First-principles data

With MS0, we obtain for Y2IrPdC (P4/mmm, #123) a density of states within about 0.2 eV of the Fermi level of 0.399 states/eV per atom.
With optB86b-vdW, we obtain for V6Ge2P (P-62m) a density of states within about 0.2 eV of the Fermi level of 1.054 states/eV per atom.
Calculations on Ge3Pb2C3 (Fmm2) with DFT-r2SCAN yield a density of states within about 0.2 eV of the Fermi level of 0.019 states/eV per atom.
Calculations on Ti3Ni (P4/mmm) with rev-vdW-DF2 yield a density of states within about 0.2 eV of the Fermi level of 1.092 states/eV per atom and a mean Fermi velocity of 2.361 10⁵ m/s.
With DFT-PBEsol, we obtain for TaW2B6 (R-3m, #166) (uniaxially strained by -1.5% along [11-20], zero transverse strain) a density of states within about 0.2 eV of the Fermi level of 0.301 states/eV per atom, an energy relative to the unstrained cell of 3.882 meV/atom and a uniaxial stress, positive in tension of -9.721 GPa.
Calculations on MgRh2In (P4/mmm) with WC yield a density of states within about 0.2 eV of the Fermi level of 0.356 states/eV per atom and a mean Fermi velocity of 6.319 10⁵ m/s.
Calculations on Cu3C (P6322, #182) with SG4 yield a density of states within about 0.2 eV of the Fermi level of 0.655 states/eV per atom, a shear modulus (Hill average) of 20.09 GPa, a Young's modulus (Hill average) of 57.68 GPa, an elastic constant C11 of 192.0 GPa, an elastic constant C12 of 157.3 GPa and an elastic constant C13 of 125.7 GPa.
With vdW-DF-cx, we obtain for YFeSi (P4/nmm) a density of states within about 0.2 eV of the Fermi level of 0.938 states/eV per atom.
With optB86b-vdW, we obtain for TiNbGe (I4/mmm, #139) (fixed TiVGe cell) a density of states within about 0.2 eV of the Fermi level of 0.472 states/eV per atom.
Calculations on Mg3AgZn2 (P4/mmm, #123) with vdW-DF3-opt2 yield a density of states within about 0.2 eV of the Fermi level of 0.292 states/eV per atom.
Calculations on Hf5ZrO3 (P31m, #157) with vdW-DF yield a density of states within about 0.2 eV of the Fermi level of 0.247 states/eV per atom.
Calculations on TiNbSi4 (F222) with DFT-PBEsol yield a density of states within about 0.2 eV of the Fermi level of 0.261 states/eV per atom, a shear modulus (Hill average) of 131.0 GPa, a Young's modulus (Hill average) of 312.6 GPa, a Drude plasma energy (mean over directions) of 4.206 eV, a resistivity times mean free path, ρλ (mean over directions) of 19.63 10⁻¹⁶ Ω m² and a Poisson's ratio (Hill average) of 0.193.